rev-vdW-DF2 gives the band of the Si-O stretch of OH bonded to Si (mixed with the motion of the slab's own bonds; bend of OH bonded to Si; the higher in wavenumber of 2 such; 2 modes per cell) at the reacting site before the step O-MoCl4* + BEt3 → O-MoEtCl3* + BEt2Cl (earlier: MoCl5 binds at O-H and loses Cl as HCl) on α-cristobalite SiO2(101) with 4.9 single silanols per nm² (1.6 nm² cell) (remark: such values missed their lab check in r2SCAN+rVV10) a harmonic wavenumber (intensity-weighted mean) of 948 cm-1. PBEsol gives (Sr, Ta) co-doped TiO₂ in the α-PbO₂ structure (1 Sr and 2 Ta on Ti sites per 16 f.u.) (lowest arrangement found, stress-free) (remark: the same calculation in r2SCAN+rVV10 missed its lab check; the rutile cell can't hold a distortion that may lower it; the α-PbO2-type cell is partly reconstructed; these methods wrongly put other TiO2 phases below rutile; the α-PbO2-type cell's phonons weren't tested) an energy relative to the rutile phase of -55.0 meV per formula unit. r2SCAN gives an In atom (with a share of the trapped electrons; neighbours O at 2.17, 2.19, 2.20 and 2.39 Å; nearest metal In at 2.97 Å; 1.95 Å from the defect) at an O vacancy with one H 3.6 Å away (charge -1; as H on metal; the missing O was bonded to 3 In and 1 Zn; the metals nearest to the vacant site are In at 1.7 Å, In at 2.0 Å, In at 2.3 Å, In at 3.5 Å and In at 3.9 Å) in amorphous In-Ga-Zn oxide (In:Ga:Zn = 10:1:1) (remark: a learned potential made the glass; it may ionize in a larger cell; metals trap two of the electrons, and in HSE06 such forms are almost never as stable as charge +1) a gain of s electrons in the atom's sphere (relative to the same atom without the defect) of 0.15. rev-vdW-DF2 predicts that the NH₂NH adsorbate on Mo(110) precovered with ethylcyclopentadienyl at an areal density of 2.3 nm⁻² (1.75 nm² cell) (remark: this method missed its lab check on clean surfaces; the clean surface's cell may differ in width) has a change in adsorption energy from the clean surface (positive if weaker) of 0.72 eV. RPBE//rev-vdW-DF2 gives the splitting of surface-bound SiFI₂ into surface-bound SiI₂ and one fluorine adatom on the nickel/silicon-terminated (010) face of NiSi (b the shortest axis, c the longest) (remark: further bonds break past the saddle) an activation barrier from the adsorbed reactant of 0.67 eV. HSE06 predicts that a complex of one oxygen vacancy and 2 hydrogen atoms near the interface of Si₄O₅N₂ on Si(001) (4.7 Å into the amorphous Si4O5N2 from interface 1) (remark: one site in one model; one charge is only metastable; the passivant doesn't stay bonded at the defect; its depth differs with its charge; this method missed its lab check) has a transition level above valence band of Si (+1/0) of -3.75 eV. rev-vdW-DF2 predicts that an ordered monolayer of the carboxylic acid C7HF5O2 (R-COOH → RCOO* + H*, R = pentafluorophenyl, H* on a surface anion) on clean monoclinic ZrO₂(-111) (2.25 molecules per nm², 1 per cell) (remark: not checked against measurements) has a reaction energy per molecule (from the uncoated surface and the gas, negative if favourable) of -2.67 eV and a reaction energy per area (from the uncoated surface and the gas, negative if favourable) of -6.0 eV/nm². TASK on r²SCAN geometries predicts that the R3m phase of InGaZnO₄ with cerium impurities occupying 6.25% of the gallium lattice sites (7.7×10²⁰ per cm³) (crystal with Ga and Zn in separate layers, periodic array of neutral dopants, at the undoped r2SCAN lattice, no spin-orbit coupling) (remark: not checked against measurements; its carriers are neither clearly free nor bound; the conduction band edge is ill-defined) has a shift on doping of the lowest level into which the conduction band edge splits (majority spin) of 0.013 eV, a spectral weight of the lowest level into which the conduction band edge splits (majority spin) of 82 %, a shift on doping of the second-lowest level into which the conduction band edge splits (majority spin) of 0.557 eV and a spectral weight of the second-lowest level into which the conduction band edge splits (majority spin) of 13 %. r2SCAN gives an O atom (bonded to 2 In and 2 Zn; 3.01 Å from the defect) at interstitial H (charge -1; as a hydroxyl; nearest metals Ga at 2.5 Å, In at 2.6 Å, Zn at 2.6 Å, Zn at 3.0 Å and In at 3.1 Å) in a-In–Ga–Zn–O with cation ratio In:Ga:Zn = 3:2:1 (remark: such values missed their lab check; a learned potential made the glass; it may ionize in a larger cell; metals trap two of the electrons, and in HSE06 such forms are almost never as stable as charge +1; includes a lasting rearrangement of the glass; the sign means little, as η is near 1) a quadrupole coupling C_Q of ¹⁷O of -2.40 MHz and a field-gradient asymmetry η of 0.94. r²SCAN+rVV10 gives the reaction B-O + H2S → B-SH + H-O of one molecule with one B-O bond in Si₂₈B₆P₄O₇₅ model of BPSG with three B and two P for every 14 Si (at one 1.36 Å bond picked as typical, with the attacked B bonded to 3 O, and the leaving O to 1 B and 1 Si at an angle of 137° to the bond) (remark: barely checked against measurements; the glass is a bond-switching model; probably about 0.2 eV too low, to judge by coupled cluster on molecules; the attacked bond doesn't fully break) a transition-state energy (relative to the free gas and the empty glass) of 1.82 eV and an activation barrier (from the molecule's lowest state beside the bond) of 1.77 eV. LAK on r²SCAN geometries predicts that a Ga atom (neighbours O at 1.84, 1.86, 1.87 and 1.87 Å; nearest metal Ga at 2.89 Å; 6.69 Å from the defect) at an O vacancy holding one H (charge 0; as H on metal; the missing O was bonded to 3 Ga; nearest metals Ga at 2.0 Å, Ga at 2.1 Å, Ga at 2.1 Å, Ga at 3.0 Å and Ga at 3.2 Å) in amorphous-phase Ga₂O₃ (remark: not checked against measurements; a learned potential made the glass; the isotropic part lacks core polarization; this form is never the stable one in HSE06) has an isotropic ⁶⁹Ga hyperfine coupling of 59.6 MHz, a principal ⁶⁹Ga hyperfine value (smallest in size) of 57.2 MHz, a principal ⁶⁹Ga hyperfine value (middle in size) of 57.4 MHz and a principal ⁶⁹Ga hyperfine value (largest in size) of 64.2 MHz. LAK on r²SCAN geometries gives an O atom (neighbours Zn at 1.84 Å (which has 4 O), Ga at 1.96 Å (4 O), In at 2.11 Å (5 O), Zn at 2.16 Å (5 O); 2.35 Å from the defect) at interstitial H (charge -1; as H on metal; nearest metals Ga at 1.8 Å, In at 2.1 Å, Ga at 2.5 Å, Zn at 2.6 Å and Ga at 2.6 Å) in a-In–Ga–Zn–O with cation ratio In:Ga:Zn = 1:3:2 (remark: such values missed their lab check; a learned potential made the glass; usually not the lowest form at this charge) a quadrupole coupling C_Q of ¹⁷O of 2.43 MHz and a field-gradient asymmetry η of 0.57.